Calculated properties

Q: What does DFT-LDA give for the (100) surface of WAg (space group Cmme, no. 67) (slab thickness = 4.7 Å)?
A: The calculated electronic band gap is 0.00 eV.

Task: estimate the BEEF-vdW result for Nb$_{3}$Al$_{2}$C (space group P4$_{1}$32, no. 213).
Answer: enthalpy of formation -0.51 eV/atom

Task: estimate the rSCAN result for Sc$_{3}$InSi$_{4}$O$_{14}$ (space group R$\bar{3}$m, no. 166) (remark: doubtful: the cell and its end members may not have kept one structure).
Answer: alloy formation enthalpy from the Fd$\bar{3}$m parent compounds In$_{2}$Si$_{2}$O$_{7}$ and Sc$_{2}$Si$_{2}$O$_{7}$ 8.639 meV per atom

Task: estimate the DFT-LDA result for Zn substituting for Al in NbNi2Al (space group P63/mmc) (1 in 8) (remark: doubtful: it includes the strain energy of another functional's geometry).
Answer: energy of substitution 0.94 eV